Crystal  Space group  Method  Remark  Heat of formation [eV/atom]
Pt3Nb3Ge2Si  P-62m, #189  mBEEF  doubtful: it includes the strain energy of another functional's geometry  -0.69
ZnSn2S2Se  Cmc21, #36  r²SCAN  -  -0.51
HgCa3O  Pm-3m, #221  optB86b-vdW  -  -1.54
Y2Bi2Te3S3  Pm, #6  r²SCAN+D3(BJ)  -  -1.16